Q: What does harmonic transition-state theory on rev-vdW-DF2 give for the reaction N2H4* → NH2NH* + H* on Ru(0001) precovered with 1.9 chd per nm² (1.59 nm² cell, chd: 1,3-cyclohexadiene) (remark: this method missed its lab check on clean surfaces' barriers)?
A: The log10(k<sub>1</sub>/s⁻¹), forward step, T = 200 °C is 7.9, the log10(k<sub>1</sub>/s⁻¹), forward step, T = 300 °C is 8.9, the log10(k<sub>1</sub>/s⁻¹), forward step, T = 400 °C is 9.6 and the common logarithm of the rate constant of the back reaction in s⁻¹ per site, at 300 °C and unit coverages is 0.7.

Q: What does harmonic transition-state theory on rev-vdW-DF2 give for the reaction Rh(acac)(cod)* → Rh(acac)* + cod* on Rh(211) precovered with 11.2 B per nm² (1.78 nm² cell, acac: acetylacetonate, cod: 1,5-cyclooctadiene) (remark: this method missed its lab check on clean surfaces' barriers; the surface itself rearranges; the barrier may be far too high, as the path may not begin at the reactant's lowest pose; DFT didn't follow the whole path; may be too fast, as any rise to the separated fragments isn't counted)?
A: The log10(k<sub>1</sub>/s⁻¹), forward step, T = 200 °C is 6.6, the log10(k<sub>1</sub>/s⁻¹), forward step, T = 300 °C is 7.8 and the log10(k<sub>1</sub>/s⁻¹), forward step, T = 400 °C is 8.6.

Task: estimate the harmonic transition-state theory on optB88-vdW//rev-vdW-DF2 result for the Langmuir–Hinshelwood step cyclo[C(CH<sub>3</sub>)CCCHCH(O)](a) + O(a) → cyclo[C(CH<sub>2</sub>)CCCHCH(O)](a) + OH(a) over Ir(100) (remark: the same calculation in rev-vdW-DF2 missed its lab check on barriers).
Answer: lg(k<sub>f</sub>/s⁻¹) at 200 °C, site-normalised, unit coverages 2.8, lg(k<sub>f</sub>/s⁻¹) at 300 °C, site-normalised, unit coverages 4.6, lg(k<sub>f</sub>/s⁻¹) at 400 °C, site-normalised, unit coverages 5.8 and common logarithm of the rate constant of the back reaction in s⁻¹ per site, at 300 °C and unit coverages 4.4